compound, symmetry, case, theory, remark, result
monoclinic Ba5Nb2O9(O2), "C2/c, no. 15", conduction-band electrons, HSE06+SOC, -, "S (900 K, doping 1e+18 cm⁻³) -708 uV/K; S (900 K, doping 1e+19 cm⁻³) -510 uV/K; S (900 K, doping 1e+20 cm⁻³) -313 uV/K; S (900 K, doping 1e+21 cm⁻³) -129 uV/K"
orthorhombic Cu5Si (pentacopper silicide), "Cmmm, no. 65", -, r2SCAN, -, width of the hyperbolic region 0.00 eV
orthorhombic Ba7TeSe5, "Cmcm, no. 63", -, r²SCAN+rVV10, -, cell volume per atom 38.4 A^3/atom
Ga2AlN3, Imm2, interstitial Ga, r²SCAN with HSE06 band edges, -, no. of unpaired electrons for defect charge +2 1
amorphous Al0.7Sc0.3O1.5 on 4H-SiC, -, -, r2SCAN, a learned potential made the glass, dielectric film density 3.174 g/cm3; high-frequency dielectric constant of the insulator 3.107
orthorhombic nickel palladium antimonide (NiPd14Sb), "Amm2, no. 38", -, r²SCAN+SOC, -, MAE per unit volume 0.033 MJ/m³; MCA energy 0.049 meV per magnetic atom
orthorhombic Au3GeBi2, "Imm2, no. 44", -, r2SCAN, -, principal EFG component V_zz at the Ge site -0.91 ×10²¹ V/m²
orthorhombic BaSi2O2N2, "Pbcn, no. 60", "sulfur on the nitrogen site, growth conditions most conducive to defect formation", r²SCAN with HSE06 band edges, -, "formation energy (charge +1, Fermi level at VBM) 0.85 eV"